DFT results

When Zn3SeTe2 (Cc) is calculated with Stillinger-Weber (force field) (remark: without LO-TO splitting), the maximum zone-center phonon frequency (no LO-TO splitting) is 312 cm^-1.
When Al2AgCuS3Te (P1) is calculated with DFT-r2SCAN, the atomic volume is 21.7 Å^3/atom.
We ran DFT-r2SCAN on a SnRu6Hf5(001) slab (Immm) (20.4 Å thin film) and found that its average nearest-neighbor distance is 2.738 angstrom, its film thickness t from the outermost nuclear positions is 18.35 angstrom and its shortest interatomic contact is 2.624 angstrom.
When SbTeCl (P3m1) is calculated with HSE06+D3(BJ), the CBM effective mass is 0.18 m_e.
We ran BEEF-vdW on RhAg5Ir8 (Amm2) (remark: doubtful: it includes the strain energy of another functional's geometry) and found that its ΔH_mix relative to Ir4Rh3 (I4/mmm) and Ir4Ag3 (I4/mmm) is 62.04 meV per atom.
When a substitutional ruthenium impurity at the gallium site in zincblende gallium nitride (F-43m) (1 out of 16) is calculated with DFT (LDA) (remark: doubtful: it includes the strain energy of another functional's geometry), the substitution energy is 4.76 eV.
When a CuFe4Hf5(101) slab (P4/mmm) (9.1 Å thin film) is calculated with DFT (LDA), the D(E) averaged from about 0.2 eV below to about 0.2 eV above EF is 0.860 states/eV per atom.
When an AgMgSr2(110) slab (P4/mmm) (5.5 Å thin film) is calculated with DFT-PBEsol, the work function Φ is 2.51 eV.
When Au substituting for V in Mg2VO4 (Fd-3m) (1 in 4) is calculated with PBEsol+DMFT, the largest long-lived d-shell local moment in the paramagnetic state is 1.854 μ_B and the max. instantaneous d moment is 2.200 μ_B.
When a CrTi5N6(010) slab (C2/m) (8.9 Å thin film) is calculated with DFT-HSE06 (remark: not the ground state), the D(E) averaged from about 0.2 eV below to about 0.2 eV above EF is 0.177 states/eV per atom, the spin polarization near the Fermi level is -23.30 % and the largest local spin magnetic moment μ_spin is 2.372 μ_B.
We ran DFT-HSE06 on Cu substituting for Mg in Mg2Pt9Ag (P4/mmm) (1 in 4) and found that its D(E) averaged from about 0.4 eV below to about 0.4 eV above EF is 0.607 states/eV per atom.
When a neutral palladium-on-scandium antisite in CuPdSc2 (Fm-3m) (32-atom supercell, elemental reference states) is calculated with DFT-PBEsol, the ΔEf is 0.21 eV.